Simulation summary

detailed balance with unit sticking on optB88-vdW//rev-vdW-DF2 predicts that Cu(acac)2 adsorbed on Al/Cu-terminated η2-CuAl(001) (axes b < c < a) (acac: acetylacetonate) (remark: the same calculation in rev-vdW-DF2 missed its lab check on binding energies) has a log10 of the desorption rate constant in s⁻¹ at 200 °C of -31.4, a log10 of the desorption rate constant in s⁻¹ at 300 °C of -22.7 and a log10 of the desorption rate constant in s⁻¹ at 400 °C of -16.7.
detailed balance with unit sticking on rev-vdW-DF2 gives HiPr-amd adsorbed on Al-terminated Ni2Al3(10-11) (HiPr-amd: N,N'-diisopropylacetamidine) (remark: this method missed its lab check on binding energies) a log10 of the desorption rate constant in s⁻¹ at 200 °C of -3.2, a log10 of the desorption rate constant in s⁻¹ at 300 °C of 1.0 and a log10 of the desorption rate constant in s⁻¹ at 400 °C of 3.9.